Computed values

La2Pt3Zn (space group Fmmm) by r2SCAN meta-GGA => interband contribution to ε2 at 3 eV 16, interband contribution to ε2 at 5 eV 6.8
Sr2Ni4AlGe3 (space group P-4m2, No. 115) by r2SCAN meta-GGA => interband contribution to ε2 at 3 eV 7.5, interband contribution to ε2 at 5 eV 5.9
LiNi2P2 (space group I4/mmm, No. 139) by r2SCAN meta-GGA => interband contribution to ε2 at 0.5 eV 47, interband contribution to ε2 at 0.75 eV 33, interband contribution to ε2 at 1 eV 28, interband contribution to ε2 at 1.25 eV 16, interband contribution to ε2 at 1.5 eV 15, interband contribution to ε2 at 2 eV 8.3
MnCoAlSi (space group Pmmm) by r2SCAN meta-GGA => interband contribution to ε2 at 0.5 eV 18, interband contribution to ε2 at 0.75 eV 14, interband contribution to ε2 at 1 eV 16, interband contribution to ε2 at 1.25 eV 18, interband contribution to ε2 at 1.5 eV 17, interband contribution to ε2 at 2 eV 15
PdAuZn (space group Cm, No. 8) by r2SCAN meta-GGA => interband contribution to ε2 at 0.5 eV 41, interband contribution to ε2 at 0.75 eV 25, interband contribution to ε2 at 1 eV 26, interband contribution to ε2 at 1.25 eV 23, interband contribution to ε2 at 1.5 eV 18, interband contribution to ε2 at 2 eV 14
LaYPt (space group P4/nmm, No. 129) by r2SCAN meta-GGA => interband contribution to ε2 at 0.5 eV 30, interband contribution to ε2 at 0.75 eV 12, interband contribution to ε2 at 1 eV 13, interband contribution to ε2 at 1.25 eV 18, interband contribution to ε2 at 1.5 eV 21, interband contribution to ε2 at 2 eV 17
Y2RuPt3Ge4 (space group P-4m2, No. 115) by r2SCAN meta-GGA => interband contribution to ε2 at 3 eV 12, interband contribution to ε2 at 5 eV 8.1
MgHf (space group P-3m1) by r2SCAN meta-GGA => interband contribution to ε2 at 3 eV 15, interband contribution to ε2 at 5 eV 5.3
Ca2ScNi7P3 (space group I-4m2, No. 119) by r2SCAN meta-GGA => interband contribution to ε2 at 3 eV 10, interband contribution to ε2 at 5 eV 6.6
Mg5Ga3 (space group I4/mcm, No. 140) by r2SCAN meta-GGA => interband contribution to ε2 at 0.5 eV 143, interband contribution to ε2 at 0.75 eV 97, interband contribution to ε2 at 1 eV 67, interband contribution to ε2 at 1.25 eV 51, interband contribution to ε2 at 1.5 eV 36, interband contribution to ε2 at 2 eV 18
Ag9Ga2Sn (space group P4/mmm) by r2SCAN meta-GGA => interband contribution to ε2 at 3 eV 7.5, interband contribution to ε2 at 5 eV 3.8
Mg2Ag7 (space group Cmcm, No. 63) by r2SCAN meta-GGA => interband contribution to ε2 at 0.5 eV 73, interband contribution to ε2 at 0.75 eV 38, interband contribution to ε2 at 1 eV 24, interband contribution to ε2 at 1.25 eV 14, interband contribution to ε2 at 1.5 eV 8.0, interband contribution to ε2 at 2 eV 3.6
BaPt5Au7 (space group Imm2, No. 44) by r2SCAN meta-GGA => interband contribution to ε2 at 3 eV 11, interband contribution to ε2 at 5 eV 6.0
MgHfNb2N4 (space group P2/m, No. 10) by r2SCAN meta-GGA => interband contribution to ε2 at 3 eV 8.5, interband contribution to ε2 at 5 eV 4.1
Sc8C3NS4 (space group R-3m, No. 166) by r2SCAN meta-GGA => interband contribution to ε2 at 3 eV 7.3, interband contribution to ε2 at 5 eV 7.7
Y2MgPd3 (space group P-3m1, No. 164) by r2SCAN meta-GGA => interband contribution to ε2 at 3 eV 5.4, interband contribution to ε2 at 5 eV 7.0